Simulation summary

| formula | symmetry | theory | λ | relative contribution of the three lowest phonon branches to λ [%] | superconducting transition temperature [K] | T_c^aniso [K] | γ (with electron-phonon mass enhancement) [mJ/(K² mol of formula units)] | sum of the spin-up and spin-down DOS at the Fermi energy [per eV per atom] |
|---|---|---|---|---|---|---|---|---|
| Zn₄Pd₁₃La₆ | Im3̄m, No. 229 | r²SCAN | 0.25 | 10 | 0.00 | 0.00 | 25 | 0.37 |
| B2 InNi | - | r²SCAN | 0.36 | 81 | 0.00 | 0.43 | 2.7 | 0.43 |